Simulation summary

Calculations on TaCuAg2Te4 (P-42m) with PET-OMat-S (machine-learned potential) yield a ΔHf of -0.26 eV per atom.

Calculations on Heusler InAg2Dy with PET-OMat-S (machine-learned potential) yield a ΔHf of -0.37 eV per atom.

Calculations on MnMg4STe4 (I-4) with r²SCAN (remark: doubtful: it includes the strain energy of another functional's geometry) yield a ΔHf of -1.07 eV per atom.

Calculations on Al2GaCo3 (P4/mmm) with r²SCAN (remark: doubtful: it includes the strain energy of another functional's geometry) yield a ΔHf of -0.42 eV per atom.